Calculated properties

WC gives Ti2TaMoSi4 (space group Pmm2) (remark: doubtful: it includes the strain energy of another functional's geometry) a formation energy per atom of -0.44 eV per atom. GGA-PBE predicts that AlB3P2Sb2 (space group Amm2) (sheared by +5.4% between the [100] and [010] axes) has a calculated band-gap energy of 0.00 eV. GGA-PBE predicts that TiZrC2 (space group P63mc) (remark: doubtful: it includes the strain energy of another functional's geometry) has a formation energy per atom of -0.41 eV per atom. r²SCAN predicts that MoNb2S8W (space group Pmm2) (remark: doubtful: it includes the strain energy of another functional's geometry) has a formation energy per atom of -1.07 eV per atom. rSCAN gives Ge2Pd6Si (space group P-6) (remark: doubtful: it includes the strain energy of another functional's geometry) a formation energy per atom of -0.58 eV per atom. EAM (force field) gives CoFe2Ni2 (space group I4mm) an isotropic shear modulus μ (Hill approximation) of 53.80 GPa, a Young's modulus (Voigt–Reuss–Hill average) of 144.0 GPa, an elastic constant C11 of 254.9 GPa, an elastic constant C12 of 56.73 GPa, an elastic constant C13 of 138.8 GPa and an elastic constant C33 of 159.2 GPa. GGA-PBEsol gives Co2Fe2Ni (space group R3m) (using the Fe2Co2Pt cell parameters) a mean density of states in a window of roughly ±0.2 eV centred on EF of 1.092 states/eV per atom, a spin polarisation in the vicinity of the Fermi level of -70.16 % and a largest on-site spin moment of 2.633 μB. AM05 predicts that Pb2HfRuO6 (space group P4/mmm) (at 9 GPa) has a mean density of states in a window of roughly ±0.2 eV centred on EF of 0.364 states/eV per atom, a spin polarisation in the vicinity of the Fermi level of 5.16 % and a largest on-site spin moment of 0.864 μB.